Computed values

## gas-phase addition reaction of OsO4 with NH3 giving OsO2(NH2O)(OH)
transition-state theory with Eckart tunneling on ωB97M-V//ωB97X-D3(BJ) results
remark: not checked against measurements; may be far slower at low pressure
log10 k at 100 °C (high-pressure limit, k in cm³ molecule⁻¹ s⁻¹): -34.9
log10 k at 200 °C (high-pressure limit, k in cm³ molecule⁻¹ s⁻¹): -30.3
log10 k at 300 °C (high-pressure limit, k in cm³ molecule⁻¹ s⁻¹): -27.2
log10 k at 400 °C (high-pressure limit, k in cm³ molecule⁻¹ s⁻¹): -25.0

## rutile-based superlattice of TiO2 and HfO2 layered parallel to the (110) plane, 1 and 3 cation planes in turn, stress-free, space group Pm, the ideal rutile cell's axes a ≤ b, single domain at 0 K and fixed strain
r²SCAN+rVV10 with PBEsol's Born charges and ε∞ results
remark: this method missed its lab check; the cell is polar, so this may be a frozen ferroelectric's response; undoped rutile TiO2 comes out much too soft
effective dielectric permittivity across the layers for a field swing of ±1 MV/cm: 29.4
P(1 MV/cm) − P(0) normal to the layers: 2.52 μC/cm2
stored energy density at an out-of-plane field of 1 MV/cm: 1.26 J/cm³

## bare Pd(111) surface, reaction SiMe3(NMe2) → SiMe3* + NMe2* (dissociative adsorption), 1.05 nm² surface cell
rev-vdW-DF2//r²SCAN+rVV10 results
remark: r2SCAN+rVV10 missed its lab check on barriers; its electronic state is in doubt
activation barrier relative to the adsorbed state: 1.14 eV
ΔETS with reactants at infinite separation as reference: -0.03 eV
barrier for the reverse reaction: 0.62 eV
effective energy barrier (largest climb from any state to any later state on the path): 1.14 eV

## β-Si3N4(0001) surface with 6.0 NH2/nm² and 6.0 NH/nm², reaction N-SiH2(NEt2)* + NH2 → N-SiH(NEt2)* + NH3 (hydrogen abstraction by a radical; following N-H* + SiH2(NEt2)2 → N-SiH2(NEt2)* + HNEt2; the grafted Si is bonded to one NH of the surface), 1.50 nm² supercell
r²SCAN+rVV10 results
saddle-point distance R(N···H) of the bond formed in the reaction: 1.72 Å
saddle-point distance R(Si···H) of the bond broken in the reaction: 1.56 Å

## Σ59 (7-13)[11-2] symmetric tilt grain boundary in CsCl-type IrAl
r²SCAN results
remark: not checked against measurements
W_sep: 3.45 J/m²

## bare Cu(111), reaction Ru(tmm)(CO)3 → Ru(tmm)(CO)2* + CO* (Ru(tmm)(CO)3 = tricarbonyl(trimethylenemethane)ruthenium) at a full inhibitor layer of pivalic acid (bound by tBuCOOH → C5H9O2* + ½ H2; 3.4 per nm²), 1.48 nm² cell, gas at 10 Pa
transition-state theory on rev-vdW-DF2//r²SCAN+rVV10 results
remark: not checked against measurements; an unconfirmed saddle; the inhibitors move aside, over an unknown barrier; the product can fall back, so it assumes a further step that takes 1 s; with estimated vibrations
log10(r_net / s⁻¹) per site at 150 °C, competing reactions neglected: -29.4
log10(r_net / s⁻¹) per site at 250 °C, competing reactions neglected: -26.2
log10(r_net / s⁻¹) per site at 350 °C, competing reactions neglected: -24.1

## gaseous Ga2(C5H10N)2H4 in the saturated vapor over solid Ga2(C5H10N)2H4 (C5H10N has SMILES C1CC[N-]CC1), molecular solid, P21/c, 2 f.u. per primitive cell
r²SCAN-D4//rev-vdW-DF2 results
remark: the same calculation in rev-vdW-DF2 missed its lab check on differences between like compounds; melting and decomposition are ignored; this method overstates metal-organics' vapor pressures, on average over tenfold
equilibrium mole fraction at the temperature corresponding to a vapor pressure of 1 mmHg: 1

## amorphous Ga2O3 (a-Ga2O3), O atom (bonded to 3 Ga; 2.92 Å from the defect) at interstitial H (charge +1; as a hydroxyl; nearest metals Ga at 2.3 Å, Ga at 2.3 Å, Ga at 2.8 Å, Ga at 2.8 Å and Ga at 3.2 Å)
r²SCAN results
remark: such values missed their lab check; a learned potential made the glass
C_Q(¹⁷O): 3.85 MHz
EFG tensor asymmetry: 0.19